DFT results

Al2SnY5 in No. 140
functional: DFT-r2SCAN
saturation magnetization: 0.038 T
spin polarization ratio at the Fermi level: 2 %

CdMnO3 in No. 148
functional: DFT-HSE06
calculated energy gap: 3.06 eV

CMn2ScSi in No. 63
functional: DFT-r2SCAN
reflectance at a wavelength of 450 nm: 44 %
reflectance at a wavelength of 550 nm: 49 %
reflectance at a wavelength of 633 nm: 50 %
reflectance at a wavelength of 650 nm: 49 %

Ti5Sn3B in P63/mcm
functional: DFT-r2SCAN
total DOS at the Fermi energy calculated with SOC: 0.73 per eV per atom